Compound, System, Method, Remark, Result
(1̄11) facet of monoclinic HfO₂ hydroxylated to 2.3 terminal and 2.3 bridging OH sites per nm², "band of the O-H stretch of hydrogen-bonded OH bonded to two Hf (2 modes per cell) at the reacting site before the step OH* + EtSH → SEt* + H2O, 1.3 nm² cell", rev-vdW-DF2, not checked against measurements, IR intensity per cell from the dynamic dipole normal to the surface 74 km/mol
α-cristobalite SiO2(101) with 4.9 single silanols per nm², "band of the O-H stretch of weakly hydrogen-bonded OH bonded to Si (one mode per cell) at the reacting site after the step O-HfCl3* + N2H4 → O-HfCl2(NHNH2)* + HCl (earlier: HfCl4 binds at O-H and loses Cl as HCl), 1.6 nm² cell", GGA-PBEsol, "not checked against measurements; the product may have lower forms; rough, from few k-points", "I_IR per cell (in-plane, x + y) 260 km/mol"
hydroxylated alpha-Al₂O₃ (0001) carrying 15.3 × 10¹⁴ bridging OH/cm², "band of the bend of OH bonded to two Al (the 3rd highest in wavenumber of 3 such; one mode per cell) at the reacting site before the step O-H* + SiMe3(NMe2) → O-SiMe3* + HNMe2, 1.4 nm² cell", rev-vdW-DF2, "not checked against measurements; less sure, as it couples to atoms that were held", IR intensity per cell from the dynamic dipole normal to the surface 4.9 km/mol
otherwise H-passivated Si(001)-(2×1) surface, "band of the Ge-B stretch of BH2 bonded to Ge and Si (mixed with the Si-B stretch of BH2 bonded to Ge and Si; motion of the slab's own bonds; one mode per cell) at the reacting site after the step B2H6(g) → BH3* + BH3(g) (at the two atoms of one dimer (bare Si and bare Ge)), 2.4 nm² cell", GGA-PBEsol, "not checked against measurements; the product may have lower forms; rough, from few k-points", "I_IR per cell (in-plane, x + y) 0.7 km/mol"
(101̄0) surface of AlN with one NH₂ group bonded to each outermost aluminum and one hydrogen atom to each outermost nitrogen, "band of the wag of NH2 bonded to Al (mixed with the torsion of NH2 bonded to Al; 5 modes per cell) at the reacting site before the step N-H* + MoO2Cl2 → N-MoO2Cl* + HCl, 0.9 nm² cell", rev-vdW-DF2, "not checked against measurements; less sure, as it couples to atoms that were held", IR intensity per cell from the dynamic dipole normal to the surface 2.0 km/mol
(0001) surface of β-Si₃N₄ bearing 6.0 NH₂ and 6.0 NH per square nanometer, "band of the bend of NH bonded to Hf and Si (one mode per cell) at the reacting site after the step N-H* + Hf(NEtMe)4 → N-Hf(NEtMe)3* + HNEtMe, 1.5 nm² cell", GGA-PBEsol, not checked against measurements; the product may have lower forms, IR intensity per cell from the dynamic dipole normal to the surface 120 km/mol
amorphous InGaZnO₄ slab bearing 6.9 OH per square nanometer of surface, "band of the bend of OH bonded to two Zn (the 2nd highest in wavenumber of 3 such; one mode per cell), 1.2 nm² cell", GGA-PBEsol, "not checked against measurements; one small patch, and a learned potential made the glass; rough, from few k-points", "I_IR per cell (in-plane, x + y) 88 km/mol"
Ge(110) slab with H atoms on the remaining surface sites, "band of the Ge-H stretch of GeH bonded to three Ge (2 modes per cell) at the reacting site before the step SiH3* → SiH* + H2(g) (at two bonded surface atoms (Ge-SiH3 and Ge-H)), 1.4 nm² cell", rev-vdW-DF2, not checked against measurements, IR intensity per cell from the dynamic dipole normal to the surface 26 km/mol
"GaN(0001), with H on three in four of the top Ga atoms", "band of the Ga-H stretch of GaH bonded to three N (9 modes per cell), 1.0 nm² cell", GGA-PBEsol, not checked against measurements; the slab has an unscreened polarization field, IR intensity per cell from the dynamic dipole normal to the surface 210 km/mol